According to DFT (r2SCAN), the (041) surface of SrMg9Ag3 (C2/m) has a work function of 3.58 eV.
According to DFT (PBEsol), the (110) surface of LuPt2Si (Pnma) has a work function of 4.42 eV.
At the DFT (r2SCAN) level, the (101) surface plane of Ca2Pd2Ag (Immm) shows a work function of 2.99 eV.
At the DFT (r2SCAN) level, the (013) surface plane of WFeB (Pnma) shows a work function of 4.71 eV.
At the DFT (r2SCAN) level, the (100) surface plane of Mg3NiRh2 (Cmmm) shows a work function of 4.12 eV.
At the DFT (PBEsol) level, the (100) surface plane of alpha-NbPt3 shows a work function of 5.14 eV.
According to DFT (r2SCAN), the (013) surface plane of HfPdGa2 (Pnma) has a work function of 4.42 eV.
At the DFT (r2SCAN) level, the (001) surface plane of Y2Si (Cmcm) shows a work function of 3.33 eV.
At the DFT (r2SCAN) level, the (121) surface plane of TmPt3Si2 (Imma) shows a work function of 4.54 eV.
At the DFT (r2SCAN) level, the (001) surface plane of Mg2Cu (Fddd) shows a work function of 3.62 eV.
At the DFT (r2SCAN) level, the (111) surface plane of ZrPd2Cu (I4/mmm) shows a work function of 3.97 eV.
At the DFT (r2SCAN) level, the (121) surface of Zr2Ir3Si5 (Ibam) shows a work function of 3.96 eV.
According to DFT (r2SCAN), the (130) surface plane of Ta3GaN (Cmcm) has a work function of 4.23 eV.
According to DFT (r2SCAN), the (112) surface of Ru2Ir3 (C2/c) has a work function of 5.19 eV.
At the DFT (r2SCAN) level, the (113) surface of Fe3Pd8 (C2/m) shows a work function of 4.82 eV.
At the DFT (r2SCAN) level, the (113) surface plane of Nb5Cu (Cmmm) shows a work function of 4.46 eV.
According to r2SCAN+rVV10, the (001) surface of Sc2ZrN (Immm) has a work function of 3.35 eV.
According to DFT (r2SCAN), the (132) surface of TmAuAl2 (Cmcm) has a work function of 4.12 eV.
According to DFT (r2SCAN), the (102) surface of LiNi2P2 (I4/mmm) (no spin) has a work function of 4.25 eV.
At the DFT (r2SCAN) level, the (111) surface plane of CaAu6 (C2/c) shows a work function of 4.81 eV.
According to DFT (r2SCAN), the (001) surface of YPdSb (P4/nmm) has a work function of 2.98 eV.
According to DFT (r2SCAN), the (211) surface plane of NbRu (P4/mmm) has a work function of 3.97 eV.
At the r2SCAN+rVV10 level, the (011) surface plane of ZrTa2C2 (Immm) shows a work function of 3.96 eV.
According to DFT (r2SCAN), the (312) surface plane of Ni2B (dinickel boride) (I4/mcm) (treated as non-magnetic) has a work function of 5.10 eV.
At the r2SCAN+rVV10 level, the (010) surface of Si4TeS (P2/c) shows a work function of 4.61 eV.
At the DFT (r2SCAN) level, the (0001) surface plane of Sc6VO12 (R-3) shows a work function of 6.56 eV.
At the DFT (r2SCAN) level, the (110) surface of VRh3 (Pm-3m) shows a work function of 4.29 eV.
According to DFT (r2SCAN), the (11-1) surface of Mg3AuGa3 (C2/m) has a work function of 3.64 eV.
According to DFT (PBEsol), the (0001) surface plane of NbS (niobium monosulfide) (P-6m2) has a work function of 5.13 eV.
According to r2SCAN+D4, the (0001) surface plane of HfBi2 (P-3m1) has a work function of 4.27 eV.
According to DFT (r2SCAN), the (01-11) surface of HfTiInN (P-3m1) has a work function of 3.94 eV.
According to r2SCAN+rVV10, the (001) surface plane of Ta6ReAu (P4/mmm) has a work function of 4.75 eV.